PBE gives AgCuBr2 [R3m] (+2.25% uniaxial strain along [0001]) a computed band gap of 0.35 eV.

r²SCAN gives PtPdGeSi [Pm] (at 7.5 GPa) a computed band gap of 0.00 eV.